DFT results

At the ωB97M-V/SMD//B3LYP-D4 with no outer waters level, aqueous [MoO(OH)5]²⁻ (distorted octahedral, doublet) shows a WBI(Mo–O$_{oxo}$) of 1.70, a smallest WBI between Mo and coordinated OH⁻ of 0.41 and a largest Mo–hydroxide Wiberg bond order of 0.60. At the r2SCAN-D4//ωB97X-D3(BJ) level, the gas-phase ion-pair formation e⁻ + tBu-amd → CH3CNC(CH3)3⁺ + NtBu⁻ + e⁻ (parent molecule: the neutral radical of the N,N'-di-tert-butylacetamidinato ligand) (remark: not checked against measurements) shows a thermodynamic threshold energy at 0 K of 8.15 eV. According to rev-vdW-DF2//r2SCAN+rVV10, 1,3-dimethylimidazol-2-ylidene adsorbed on Si(100)-(2×1), with one OH and one H on each dimer, and every OH on the same side of the row (coverage 0.85 per nm², reacted: C5H9N2 (with H from the surface, unbound)) (remark: not checked against measurements; other products may be lower) has a reactive chemisorption energy, gas-phase reference (negative = exothermic) of -1.27 eV. At the RPBE ΔSCF on r2SCAN+rVV10 geometries level, a C atom (bonded to 3 H and C; one of 2 alike) of gaseous diethyltellurium (TeEt2) (isolated molecule) (remark: its lab check passed, but lacked some of these elements) shows a C 1s CEBE (vs. vacuum, calibrated to one measured line) of 290.57 eV and an E$_B$(C 1s) − E$_B$(C 1s of C bonded to 4 H in gas-phase CH$_4$) of -0.27 eV. According to r2SCAN, an O atom (bonded to 2 In and 1 Ga; to 2 In and 2 Ga without the defect; 2.91 Å from the defect) at interstitial H (charge -1; as a hydroxyl; nearest metals In at 2.6 Å, Ga at 2.7 Å, In at 2.8 Å, In at 2.9 Å and In at 2.9 Å) in amorphous In-Ga-Zn oxide (In:Ga:Zn = 2:2:1) (remark: such values missed their lab check; a learned potential made the glass; the structure isn't a minimum in HSE06; metals trap two of the electrons, and in HSE06 such forms are almost never as stable as charge +1; includes a lasting rearrangement of the glass; the sign means little, as η is near 1) has a ¹⁷O C_Q of 5.14 MHz and a quadrupolar asymmetry parameter η$_Q$ of 0.90. At the r2SCAN+rVV10 level, butanethiol adsorbed on amorphous MoO$_3$ with 4.1 OH/nm² (model of the native oxide on Mo) (1.46 nm² cell) (remark: one patch of a glass that a learned potential made) shows a supercell dipole moment change due to adsorption, positive when the positive end points to the vacuum of 0.17 e Å, a ZPVE contribution to the adsorption energy of 0.05 eV and a harmonic adsorption entropy at 250 °C and 1 bar of -183 J/(mol K). At the HSE06 on r2SCAN geometries level, β-Ga2O3 (C2/m) with Ta on 4.17% of the Ga sites (1.6×10²¹ cm⁻³) (periodic array of neutral dopants, site beside 6 O, at the undoped r2SCAN lattice, no spin-orbit coupling) (remark: not checked against measurements) shows an electron–dopant scattering potential (rms matrix element × cell volume) for states 0.67 Å⁻¹ apart and 1.21 eV from the band edge of 19 eV Å³. According to r2SCAN, the magnesium-oxygen pair (Mg$_{\mathrm{Si}}$–O$_{\mathrm{i}}$) in 4H-SiC (4H polytype, charge -2, C1 symmetry, further mode above the host's phonon bands: the only one, largest on a C with 3 Si and 1 Mg as neighbours) has a harmonic frequency of 978 cm⁻¹.